{"compound": "cubic BCdPd₃", "space_group": "Pm3̄m", "method": "r2SCAN", "magnetic moment per atom [μ_B/atom]": 0.0}
{"compound": "Zr2VAl3", "space_group": "Cmcm", "method": "r2SCAN", "modulus of rigidity (G) [GPa]": 91, "Young's modulus [GPa]": 218}
{"compound": "In2P3N7", "space_group": "P-421m", "system": "(001) surface", "method": "r2SCAN", "E_surf [J/m2]": 1.7}
{"compound": "CuZn23Mo7TcN32", "space_group": "Cm", "method": "HSEsol", "computed band gap including spin-orbit coupling [eV]": 1.91, "D_calc [g cm⁻³]": 6.10, "energy above the convex hull of competing phases [meV atom⁻¹]": 28}
{"compound": "monoclinic Al₅C₂₀N₄PSi₁₈", "space_group": "Pm", "system": "(110) surface plane", "method": "r2SCAN", "remark": "may be polar", "E_surf [J/m2]": 3.1}
{"compound": "ilmenite-type ZnTiO3", "space_group": "R-3", "method": "r2SCANh", "computed direct band gap [eV]": 4.48, "D_calc [g cm⁻³]": 5.23, "energy above the convex hull of competing phases [meV atom⁻¹]": 9, "experimental value": "band gap = 3.1 eV, density = 5.16 g/cm³"}
{"compound": "Ca2HfSiO6", "space_group": "P21/c", "method": "r2SCAN", "D_calc [g cm⁻³]": 5.83, "energy above the convex hull of competing phases [meV atom⁻¹]": 100, "cohesion energy [eV per atom]": 6.60}
{"compound": "monoclinic C₃N₇Sc₅Th₂Zr₃", "space_group": "Cm", "method": "r2SCAN", "modulus of rigidity (G) [GPa]": 112, "Young's modulus [GPa]": 277}
{"compound": "hexagonal O₃TiZr₂", "space_group": "P6̄2m", "method": "r2SCAN", "computed Eg [eV]": 0.0}
{"compound": "OsAl6", "space_group": "Cmcm", "method": "r2SCAN", "D_calc [g cm⁻³]": 5.36, "energy above the convex hull of competing phases [meV atom⁻¹]": 7, "cohesion energy [eV per atom]": 4.53, "N(EF) [per eV per atom]": 0.25}
{"compound": "orthorhombic KRh₂Sb₂", "space_group": "Pnma", "method": "r2SCAN+rVV10", "modulus of rigidity (G) [GPa]": 24, "Young's modulus [GPa]": 65}
{"compound": "orthorhombic NiPt₃VW", "space_group": "Pmmn", "method": "r2SCAN", "bulk modulus [GPa]": 262}
{"compound": "monoclinic Co₄P₃Si", "space_group": "Pm", "system": "(101) surface plane", "method": "r2SCAN", "E_surf [J/m2]": 1.8}
{"compound": "Cs3Bi7O9Te3", "space_group": "P63cm", "method": "r2SCAN", "D_calc [g cm⁻³]": 5.51, "energy above the convex hull of competing phases [meV atom⁻¹]": 76, "cohesion energy [eV per atom]": 3.41}
{"compound": "monoclinic FeGaRh₂", "space_group": "P2₁", "system": "(100) surface plane", "method": "r2SCAN", "Ead of O using r²SCAN [eV]": 0.47}
{"compound": "triclinic Hf₁₅O₃₁Sr", "space_group": "P1", "system": "(011) surface plane", "method": "r2SCAN", "E_surf [J/m2]": 1.2}